| compound | symmetry | system | theory | remark | formation energy [eV] |
|---|---|---|---|---|---|
| tetragonal In2CuMnS4 | I-42m | neutral vacancy on the In sublattice (V(In)), 32-atom supercell, referenced to the pure elements | mBEEF | doubtful: it includes the strain energy of another functional's geometry | -1.7 |
| trigonal In3As2Sb | P-3m1 | neutral Cu interstitial (Cu(i)), 24-atom supercell, referenced to the pure elements | PBEsol+D3(BJ) | doubtful: it includes the strain energy of another functional's geometry | -0.1 |
| trigonal TaTi5C4Si2 | P-3m1 | neutral vacancy on the Si sublattice (V(Si)), 48-atom supercell, referenced to the pure elements | r2SCAN meta-GGA | - | 2.0 |
| trigonal ordered Sn0.0625Si0.9375 | P3m1 | neutral Si self-interstitial (Si(i)), Si-rich limit, 64-atom supercell | r2SCAN meta-GGA | doubtful: a label or description may not fit the structure that was computed | 2.9 |
| Hf2AlN MAX phase | - | neutral vacancy on the N sublattice (V(N)), 32-atom supercell, referenced to the pure elements | rev-vdW-DF2 | doubtful: it includes the strain energy of another functional's geometry | 5.0 |
| monazite-type europium phosphate | - | neutral vacancy on the O sublattice (V(O)) (site 2 of 4), 24-atom supercell, referenced to the pure elements | DFT (PBEsol) | - | 3.9 |
| TiBr2I | Amm2 | neutral Br vacancy (site 2 of 3), 32-atom cell, from the pure elements | r2SCAN meta-GGA | doubtful: it includes the strain energy of another functional's geometry | 2.9 |
| hexagonal YPtAs | P6_3/mmc | neutral As self-interstitial (As(i)), 36-atom supercell, referenced to the pure elements | r2SCAN meta-GGA | doubtful | 1.5 |
| cubic YScRhNi | F-43m | neutral antisite Sc on the Rh sublattice (Sc(Rh)), 32-atom supercell, referenced to the pure elements | r2SCAN meta-GGA | - | 2.9 |
| rhombohedral V2NbTa2C5 | R3m | neutral antisite Nb on the Ta sublattice (Nb(Ta)) (site 2 of 2), 40-atom supercell, referenced to the pure elements | r2SCAN meta-GGA | - | 0.1 |
| Cd6S5Se | Pmmm | neutral Cd interstitial, 24-atom cell, from the pure elements | DFT (PBEsol) | - | 2.0 |
| hexagonal TaW2MoSe8 | P-6m2 | neutral Li interstitial (Li(i)), 36-atom supercell, referenced to the pure elements | r2SCAN meta-GGA | doubtful: it includes the strain energy of another functional's geometry | -0.5 |
| Ta8Mo | I4/mmm | neutral H interstitial, 27-atom cell, from the pure elements | r2SCAN+SOC | doubtful: it includes the strain energy of another functional's geometry | -0.5 |
| rhombohedral Hf3Rh4In | R-3m | neutral antisite Hf on the Rh sublattice (Hf(Rh)) (8-fold site), 32-atom supercell, referenced to the pure elements | DFT (PBEsol) | - | 2.5 |
| NbGeTe4 | - | neutral vacancy on the Ge sublattice (V(Ge)) in a sheet, 36-atom supercell, referenced to the pure elements | HSE06 hybrid DFT | doubtful: it includes the strain energy of another functional's geometry | 0.3 |
| La2Cu2GeSn | P-6m2 | neutral Ge-on-Sn antisite, 24-atom cell, from the pure elements | r2SCAN meta-GGA | - | -0.3 |